Computed values

ordered Y₃PSe₁.₅S₀.₅ (C2/m), (001) surface plane, top layer Y, then Se, Y and P and, on the other side, top layer S, then Y | r2SCAN meta-GGA | mean surface energy γ: 1.09 J m-2 | azimuthally averaged mean surface stress (tensile > 0): 0.7 N/m